Computed values

We ran r²SCAN on orthorhombic Ca-La-Rh-Ga compound CaLaRhGa (Amm2, #38) and found that its bare conduction-electron plasma energy Ep is 3.23 eV, its minimum unscreened plasma energy over polarizations is 2.59 eV, its position of the lowest plasmon resonance is 12.29 eV, its −ε1/ε2 at 633 nm is 0.11, its solar absorptance of an opaque sample is 41 % and its luminous transmittance T_lum for a 10 nm thin film is 26 %.
When orthorhombic Hf-Cu-Al compound Hf2Cu2Al3 (Cmcm, #63) is calculated with r²SCAN, the bare conduction-electron plasma energy Ep is 3.28 eV, the minimum unscreened plasma energy over polarizations is 2.70 eV, the position of the lowest plasmon resonance is 16.19 eV, the solar absorptance of an opaque sample is 42 %, the luminous transmittance T_lum for a 10 nm thin film is 20 % and the width of the hyperbolic region is 0.00 eV.
When cubic Na-Ag compound NaAg2 (Fd-3m, #227) is calculated with r²SCAN, the bare conduction-electron plasma energy Ep is 6.10 eV, the position of the lowest plasmon resonance is 7.05 eV, the −ε1/ε2 at 633 nm is 2.2, the solar absorptance of an opaque sample is 20 %, the luminous transmittance T_lum for a 10 nm thin film is 48 % and the mean ε2 over 800–2500 nm (interband only, no Drude term) is 29.
We ran r²SCAN on tetragonal Y-Sc-Cu-Ag compound YScCuAg (P4mm, #99) and found that its bare conduction-electron plasma energy Ep is 4.31 eV, its minimum unscreened plasma energy over polarizations is 3.43 eV, its position of the lowest plasmon resonance is 11.78 eV, its −ε1/ε2 at 633 nm is 0.37, its solar absorptance of an opaque sample is 39 % and its luminous transmittance T_lum for a 10 nm thin film is 45 %.
When Co5Pt4 (I4/mmm) is calculated with r²SCAN, the bare conduction-electron plasma energy Ep is 5.68 eV, the minimum unscreened plasma energy over polarizations is 5.53 eV, the −ε1/ε2 at 633 nm is 0.55, the solar absorptance of an opaque sample is 28 %, the luminous transmittance T_lum for a 10 nm thin film is 17 % and the mean ε2 over 800–2500 nm (interband only, no Drude term) is 55.
When Zn17Al2 (R-3m) is calculated with r²SCAN, the bare conduction-electron plasma energy Ep is 6.50 eV, the minimum unscreened plasma energy over polarizations is 5.57 eV, the position of the lowest plasmon resonance is 12.42 eV, the −ε1/ε2 at 633 nm is 1.3, the solar absorptance of an opaque sample is 15 % and the luminous transmittance T_lum for a 10 nm thin film is 11 %.
When orthorhombic zirconium gallium antimonide Zr5Ga2Sb2 (Cmce, #64) is calculated with r²SCAN, the bare conduction-electron plasma energy Ep is 2.31 eV, the minimum unscreened plasma energy over polarizations is 2.19 eV, the position of the lowest plasmon resonance is 16.60 eV, the solar absorptance of an opaque sample is 50 %, the luminous transmittance T_lum for a 10 nm thin film is 30 % and the width of the hyperbolic region is 0.00 eV.
When monoclinic yttrium zirconium tantalum nitride Y3Zr2TaN6 (C2/m, #12) is calculated with r²SCAN, the bare conduction-electron plasma energy Ep is 5.62 eV, the minimum unscreened plasma energy over polarizations is 5.39 eV, the position of the lowest plasmon resonance is 2.64 eV, the spectral width of the transmission window above the plasmon is 0.02 eV, the −ε1/ε2 at 633 nm is 3.3 and the solar absorptance of an opaque sample is 28 %.
When orthorhombic Ba-Pt-Ag compound Ba3Pt2Ag3 (Cmcm, #63) is calculated with r²SCAN, the bare conduction-electron plasma energy Ep is 2.26 eV, the minimum unscreened plasma energy over polarizations is 1.84 eV, the position of the lowest plasmon resonance is 20.09 eV, the solar absorptance of an opaque sample is 53 %, the luminous transmittance T_lum for a 10 nm thin film is 41 % and the width of the hyperbolic region is 0.00 eV.
We ran r²SCAN on orthorhombic Ti-Mo-Ga compound Ti3Mo2Ga (Cmmm, #65) and found that its bare conduction-electron plasma energy Ep is 3.18 eV, its minimum unscreened plasma energy over polarizations is 2.97 eV, its position of the lowest plasmon resonance is 15.63 eV, its solar absorptance of an opaque sample is 39 %, its luminous transmittance T_lum for a 10 nm thin film is 17 % and its width of the hyperbolic region is 0.00 eV.
When TiPt3Al (C2/c) is calculated with r²SCAN, the bare conduction-electron plasma energy Ep is 3.68 eV, the minimum unscreened plasma energy over polarizations is 2.35 eV, the position of the lowest plasmon resonance is 13.33 eV, the solar absorptance of an opaque sample is 44 %, the luminous transmittance T_lum for a 10 nm thin film is 21 % and the width of the hyperbolic region is 0.00 eV.
We ran r²SCAN on monoclinic Zr-In compound Zr7In3 (C2/m, #12) and found that its bare conduction-electron plasma energy Ep is 2.61 eV, its minimum unscreened plasma energy over polarizations is 2.24 eV, its position of the lowest plasmon resonance is 15.46 eV, its −ε1/ε2 at 633 nm is 0.07, its solar absorptance of an opaque sample is 40 % and its luminous transmittance T_lum for a 10 nm thin film is 23 %.
We ran r²SCAN on hexagonal calcium indium oxide Ca3InO (P63/mmc, #194) and found that its bare conduction-electron plasma energy Ep is 2.46 eV, its minimum unscreened plasma energy over polarizations is 1.99 eV, its position of the lowest plasmon resonance is 1.05 eV, its spectral width of the transmission window above the plasmon is 0.00 eV, its solar absorptance of an opaque sample is 56 % and its luminous transmittance T_lum for a 10 nm thin film is 31 %.
When rock-salt PuSb is calculated with r2SCAN+rVV10, the bare conduction-electron plasma energy Ep is 1.61 eV, the position of the lowest plasmon resonance is 10.94 eV, the solar absorptance of an opaque sample is 60 %, the luminous transmittance T_lum for a 10 nm thin film is 39 % and the mean ε2 over 800–2500 nm (interband only, no Drude term) is 16.
We ran r²SCAN on orthorhombic yttrium rhodium sulfide Y4RhS3 (Cmmm, #65) and found that its bare conduction-electron plasma energy Ep is 2.99 eV, its minimum unscreened plasma energy over polarizations is 2.50 eV, its position of the lowest plasmon resonance is 12.68 eV, its solar absorptance of an opaque sample is 55 %, its luminous transmittance T_lum for a 10 nm thin film is 44 % and its width of the hyperbolic region is 0.00 eV.
We ran r2SCAN+rVV10 on La6As2P3Se (C2/m) and found that its bare conduction-electron plasma energy Ep is 2.87 eV, its minimum unscreened plasma energy over polarizations is 2.80 eV, its position of the lowest plasmon resonance is 0.87 eV, its spectral width of the transmission window above the plasmon is 0.35 eV, its solar absorptance of an opaque sample is 68 % and its luminous transmittance T_lum for a 10 nm thin film is 49 %.
We ran r²SCAN on NbRu4Ga3 (Pmmm) and found that its bare conduction-electron plasma energy Ep is 4.41 eV, its minimum unscreened plasma energy over polarizations is 3.53 eV, its position of the lowest plasmon resonance is 21.79 eV, its solar absorptance of an opaque sample is 48 %, its luminous transmittance T_lum for a 10 nm thin film is 19 % and its width of the hyperbolic region is 0.00 eV.
We ran r2SCAN+rVV10 on monoclinic niobium nickel selenide Nb2NiSe6 (C2/m, #12) and found that its bare conduction-electron plasma energy Ep is 1.97 eV, its minimum unscreened plasma energy over polarizations is 0.40 eV, its position of the lowest plasmon resonance is 8.84 eV, its solar absorptance of an opaque sample is 62 %, its luminous transmittance T_lum for a 10 nm thin film is 37 % and its width of the hyperbolic region is 0.00 eV.
We ran r²SCAN on Ca4IrZn3 (Pmm2) and found that its bare conduction-electron plasma energy Ep is 3.53 eV, its minimum unscreened plasma energy over polarizations is 2.36 eV, its position of the lowest plasmon resonance is 10.49 eV, its −ε1/ε2 at 633 nm is 0.52, its solar absorptance of an opaque sample is 36 % and its luminous transmittance T_lum for a 10 nm thin film is 38 %.
When Sr2IrN (P4/mmm) is calculated with r2SCAN+rVV10, the bare conduction-electron plasma energy Ep is 4.22 eV, the minimum unscreened plasma energy over polarizations is 1.89 eV, the position of the lowest plasmon resonance is 9.13 eV, the interband threshold energy Eib is 0.34 eV, the solar absorptance of an opaque sample is 51 % and the luminous transmittance T_lum for a 10 nm thin film is 46 %.
We ran r²SCAN on orthorhombic Ti-W compound TiW (Amm2, #38) and found that its bare conduction-electron plasma energy Ep is 4.56 eV, its minimum unscreened plasma energy over polarizations is 4.11 eV, its −ε1/ε2 at 633 nm is 0.16, its solar absorptance of an opaque sample is 37 %, its luminous transmittance T_lum for a 10 nm thin film is 25 % and its mean ε2 over 800–2500 nm (interband only, no Drude term) is 59.
We ran r²SCAN on tetragonal lanthanum rhodium palladium boride La2Rh2Pd4B (P4/mmm, #123) and found that its bare conduction-electron plasma energy Ep is 3.29 eV, its minimum unscreened plasma energy over polarizations is 2.43 eV, its position of the lowest plasmon resonance is 11.75 eV, its solar absorptance of an opaque sample is 51 %, its luminous transmittance T_lum for a 10 nm thin film is 16 % and its width of the hyperbolic region is 0.00 eV.
We ran r²SCAN on cubic Zr-Au-Bi compound Zr6AuBi (Pm-3, #200) and found that its bare conduction-electron plasma energy Ep is 3.15 eV, its position of the lowest plasmon resonance is 16.08 eV, its −ε1/ε2 at 633 nm is 0.76, its solar absorptance of an opaque sample is 34 %, its luminous transmittance T_lum for a 10 nm thin film is 25 % and its mean ε2 over 800–2500 nm (interband only, no Drude term) is 59.
We ran r²SCAN on rhombohedral rhodium platinum germanide RhPt2Ge4 (R-3m, #166) and found that its bare conduction-electron plasma energy Ep is 5.99 eV, its minimum unscreened plasma energy over polarizations is 4.56 eV, its position of the lowest plasmon resonance is 17.84 eV, its −ε1/ε2 at 633 nm is 0.29, its solar absorptance of an opaque sample is 38 % and its luminous transmittance T_lum for a 10 nm thin film is 30 %.